First-principles data

We ran r2SCAN on Zr₂FeS₄ [Cm] (evaluated at temperature T = 300 K) and found that its lattice component of thermal conductivity (κ_l) is 11 W/(m K), its lattice thermal conductivity κ_pure of isotopically pure material is 11 W/(m K), its κ_L at 100 nm grain size is 5.6 W/(m K), its lattice contribution to the thermal diffusivity is 6.1 mm²/s, its isochoric volumetric heat capacity is 1.86 MJ/(m³ K) and its anharmonic linewidth/frequency (heat-capacity-weighted, %) is 0.97.